Simulation summary

| compound | symmetry | system | method | remark | result | experiment |
|---|---|---|---|---|---|---|
| GaB5N4P2 | No. 8 | - | LDA | doubtful | hole effective mass (harmonic mean over directions) 0.452 mₑ | - |
| Ti2NbCN2 | No. 38 | +1% biaxial strain in the (100) plane, other dimensions held | r²SCAN | - | average nearest-neighbor distance 2.153 Å; minimum first-shell coordination distance d_min of C 2.150 Å; d_max from C to its first coordination shell 2.197 Å | - |
| ordered PbSe0.5Te0.5 | No. 166 | - | PBEsol | - | average electron effective mass 0.12 mₑ | - |
| Ag6SiWO8 | No. 146 | - | PET-OMat-S (machine-learned potential) | - | C44 15.16 GPa; Poisson's ratio (Voigt–Reuss–Hill average) 0.388; isotropic aggregate V_P 3.129 km s⁻¹; transverse wave speed c_T in a polycrystalline solid 1.337 km s⁻¹; θ_D^el 178.7 K | - |
| CsLaBi | No. 139 | - | PBE | - | cell volume per atom 47.4 Å³/atom | - |
| ordered In0.5Al0.5N | No. 33 | - | r²SCAN | - | cell parameter a 5.715 Å; b 6.647 Å; c-axis length 5.361 Å; D_calc 5.539 g/cm³; average nearest-neighbor distance 1.954 Å; minimum first-shell coordination distance d_min of N 1.881 Å | - |
| Ni2PtPd | P4/mmm | - | EAM (force field) | - | Hill shear modulus 55.54 GPa; aggregate Young's modulus Y (VRH) 151.4 GPa; C11 268.3 GPa; C12 122.6 GPa; C13 165.4 GPa; C33 214.6 GPa | - |
| rhombohedral potassium niobate | No. 160 | - | PBE | - | low-frequency dielectric constant 27.7 | KNbO3 (Amm2): static permittivity = 700 (293 K, approximate value) |
| Ti | Fm-3m | - | PBEsol | - | density of states N(E) averaged over approximately E_F ± 0.2 eV 1.644 states/eV per atom; Fermi-surface average of v_F 3.561 10⁵ m/s; Hill shear modulus 37.36 GPa; aggregate Young's modulus Y (VRH) 101.2 GPa; C11 141.0 GPa; C12 104.0 GPa | Ti (P63/mmc): Young's modulus = 107 GPa (in tension); Ti (hexagonal, P63/mmc): shear modulus = 44 GPa |
| ordered Ge0.5Sn0.5O2 | No. 65 | +3% uniaxial strain along [010] | PBEsol | - | total energy per atom referenced to zero strain 10.64 meV per atom; uniaxial stress σ (positive in tension) 10.52 GPa | - |
| SnSiC2 | P3m1 | -2.25% biaxial strain in the (0001) plane | LDA | without LO-TO splitting | highest-frequency Γ mode without LO–TO splitting 822 cm-1 | - |
| Mg5CdO6 | No. 8 | - | PBE+D3(BJ) | doubtful: it includes the strain energy of another functional's geometry | formation enthalpy -2.45 eV atom⁻¹ | - |
| ordered W0.25Mo0.75N | No. 10 | +0.5% uniaxial strain along [010] | PBEsol | - | cell parameter a 4.898 Å; b 2.850 Å; c-axis length 5.656 Å; D_calc 11.10 g/cm³; average nearest-neighbor distance 2.159 Å; minimum first-shell coordination distance d_min of W 2.155 Å | - |
| GeVCSn | No. 156 | - | LAK | - | density of states N(E) averaged over approximately E_F ± 0.2 eV 0.432 states/eV per atom; near-E_F spin polarization 48.47 %; max. atomic spin moment m_s 2.530 μ_B | - |
| BaHfAl4 | No. 216 | +1% biaxial strain in the (111) plane | PBEsol | - | density of states N(E) averaged over approximately E_F ± 0.2 eV 0.732 states/eV per atom | - |
| ordered Na0.5Li0.5C | No. 44 | +3% biaxial strain in the (010) plane | B3LYP | - | calculated smallest direct gap 5.288 eV | - |